Computed values

At the PBEsol ΔSCF on r2SCAN geometries level, a substitutional magnesium impurity at the gallium site next to a vacancy on the phosphorus sublattice in zinc-blende GaP in F-43m, cubic (charge -2, atom: P with 3 Ga at 2.32 to 2.34 Å and 1 Mg at 2.52 Å, 2.5 Å from the defect) (remark: such values missed their lab check, which had only other elements; one k-point can split like atoms by about 0.3 eV) shows a core-level P 2p binding-energy shift (relative to the perfect crystal) of -0.99 eV. At the PBEsol ΔSCF on r2SCAN geometries level, a substitutional nitrogen impurity at the oxygen site next to a substitutional phosphorus impurity at the silicon site in HfSiO4 in I41/amd, tetragonal (charge -2, atom: P with 1 N at 1.56 Å, 2 O at 1.63 Å and 1 Si at 2.29 Å, part of the defect) (remark: such values missed their lab check, which had only other elements) shows a core-level P 2p binding-energy shift (relative to P on Si's site at charge +1) of -3.93 eV. At the PBEsol ΔSCF on HSE06 geometries level, a P atom (bonded to 1 P at 2.16 Å and 3 In at 2.48 to 2.70 Å; bonded to the added P; 2.4 Å into the InP from the interface) at P on In's site (charge +2; 0.4 Å into the InP from the interface) in a stack of Al2O3 on In-terminated InP(001) (remark: atoms' shifts narrowly missed their lab check; one small model of the interface; includes a wider rearrangement of the stack; atoms move off their sites) shows a core-level P 2p binding-energy shift (relative to the same atom without the defect) of 1.13 eV, an initial-state part of the P 2p shift (relative to the same atom without the defect) of 0.91 eV and a final-state (screening) part of the P 2p shift (relative to the same atom without the defect) of 0.22 eV. At the HSE06 ΔSCF on r2SCAN geometries level, Cd on In's site in zinc-blende InP in F-43m (charge -1, atom: P with 3 In at 2.53 Å and 1 Cd at 2.55 Å, 2.5 Å from the defect) (remark: such values missed their lab check, which had only other elements; one k-point can split like atoms by about 0.3 eV) shows a core-level P 2p binding-energy shift (relative to the perfect crystal) of -0.53 eV.